Crystal, Space group, System, Theory, DP constant for holes [eV]
Ag₂MgGeTe₄, #7, -, "strained cells' levels (r2SCAN, without spin-orbit coupling)", 1.8
In₂GeS, #33, "temperature: 900, bands: hse06, carriers: holes, doping: 19", "strained cells' levels (r2SCAN, without spin-orbit coupling)", 1.4
LuSc₅Au₆Sb₈, #82, "temperature: 600, bands: hse06, carriers: holes, doping: 19", "strained cells' levels (r2SCAN, without spin-orbit coupling)", 0.6
Cd₂Se₃S, #4, "temperature: 600, bands: hse06, carriers: holes, doping: 19", "strained cells' levels (r2SCAN, without spin-orbit coupling)", 2.2
AgAuInGaTe₃Se, #1, "temperature: 900, bands: hse06, carriers: holes, doping: 19", "strained cells' levels (r2SCAN, without spin-orbit coupling)", 1.9
Ag₂HgSiTe₄, #7, -, "strained cells' levels (r2SCAN, without spin-orbit coupling)", 2.8
Ag2CdSiTe4, I-4, "temperature: 600, bands: hse06, carriers: holes, doping: 19", "strained cells' levels (r2SCAN, without spin-orbit coupling)", 2.3
Sb₄Se₅S, #160, "temperature: 600, bands: hse06, carriers: holes, doping: 19", "strained cells' levels (r2SCAN, without spin-orbit coupling)", 5.1
MgGe₃Te₄, #8, "temperature: 600, bands: hse06, carriers: holes, doping: 19", "strained cells' levels (r2SCAN, without spin-orbit coupling)", 3.8
Cs₂KBi, #194, "temperature: 600, bands: hse06, carriers: holes, doping: 19", "strained cells' levels (r2SCAN, without spin-orbit coupling)", 1.0
AgCuZn₂Au₂Si₂Te₈, #1, -, "strained cells' levels (r2SCAN, without spin-orbit coupling)", 2.5
As₂Te₃ (diarsenic tritelluride), #14, "temperature: 300, bands: hse06, carriers: holes, doping: 19", "strained cells' levels (r2SCAN, without spin-orbit coupling)", 2.6